Simulation summary

Within r2SCAN+rVV10, RhNi2Te6 (P-31m) is found to have a field gradient Vzz (Ni) of 1.27 ×10²¹ V/m², a field gradient's asymmetry (Ni) of 0.00, a quadrupole coupling size (Ni) of 4.96 MHz, a highest NQR line (Ni) of 2.48 MHz, a field gradient Vzz (Rh) of 2.56 ×10²¹ V/m² and a field gradient's asymmetry (Rh) of 0.00.

Within r2SCAN+rVV10, Mg2Fr2Te3 (C2/m) is found to have a field gradient Vzz (Fr) of 15.8 ×10²¹ V/m², a field gradient's asymmetry (Fr) of 0.93, a field gradient Vzz (Mg) of -0.48 ×10²¹ V/m², a field gradient's asymmetry (Mg) of 0.78, a quadrupole coupling size (Mg) of 2.33 MHz and a highest NQR line (Mg) of 0.639 MHz.